Task: estimate the PBEsol result for a neutral Mn antisite on the Sb site in tetragonal CuMnSb [I-4m2] (24-atom supercell).
Answer: average displacement of first-nearest-neighbor atoms away from the defect site -0.029 Å and greatest distance moved by any host atom 0.122 Å

Q: What does PBEsol give for a neutral S vacancy defect in tetragonal CuRh2S4 [I4_1/amd] (28-atom supercell)?
A: The average displacement of first-nearest-neighbor atoms away from the defect site is 0.141 Å and the greatest distance moved by any host atom is 0.463 Å.

Task: estimate the r2SCAN result for a neutral N vacancy in TiHf2C2N [I4mm] (30-atom cell).
Answer: average displacement of first-nearest-neighbor atoms away from the defect site 0.075 Å and greatest distance moved by any host atom 0.089 Å

Task: estimate the PBEsol result for a neutral C vacancy defect (site 1 of 2) in 4H-SiC (32-atom supercell).
Answer: average displacement of first-nearest-neighbor atoms away from the defect site 0.026 Å and greatest distance moved by any host atom 0.050 Å

Task: estimate the r2SCAN result for a neutral Hf vacancy defect in rock salt HfC (32-atom supercell).
Answer: average displacement of first-nearest-neighbor atoms away from the defect site 0.104 Å and greatest distance moved by any host atom 0.104 Å

Task: estimate the PBE+D3(BJ) result for a neutral Se-on-Zr antisite in ZrSeTe [P3m1] (27-atom cell).
Answer: average displacement of first-nearest-neighbor atoms away from the defect site 0.059 Å and greatest distance moved by any host atom 0.228 Å

Task: estimate the PBE result for a neutral Zn vacancy defect in sphalerite (ZnS) (32-atom supercell).
Answer: average displacement of first-nearest-neighbor atoms away from the defect site -0.032 Å and greatest distance moved by any host atom 0.054 Å

Q: What does PBEsol give for a neutral Sr vacancy in Na2Sr2CS [P-6] (36-atom cell)?
A: The average displacement of first-nearest-neighbor atoms away from the defect site is -0.020 Å and the greatest distance moved by any host atom is 0.802 Å.

Task: estimate the PBEsol result for a neutral La vacancy defect in orthorhombic LaAlO3 [Imma] (40-atom supercell).
Answer: average displacement of first-nearest-neighbor atoms away from the defect site 0.094 Å and greatest distance moved by any host atom 0.337 Å

Task: estimate the PBE result for a neutral Ru vacancy (next to 1 Ge, 6 Ru and 6 Si) in Ru4GeSi3 [R3] (32-atom cell).
Answer: average displacement of first-nearest-neighbor atoms away from the defect site -0.060 Å and greatest distance moved by any host atom 0.203 Å

Q: What does PBEsol give for a neutral P vacancy defect (next to 3 Mn and 6 Ni) in hexagonal MnNiP [P-62m] (27-atom supercell)?
A: The average displacement of first-nearest-neighbor atoms away from the defect site is -0.049 Å and the greatest distance moved by any host atom is 0.102 Å.

Q: What does PBEsol give for a neutral Pd vacancy defect in L10 PtPd (32-atom supercell at -0.5% (001) epitaxial strain)?
A: The average displacement of first-nearest-neighbor atoms away from the defect site is -0.056 Å and the greatest distance moved by any host atom is 0.082 Å.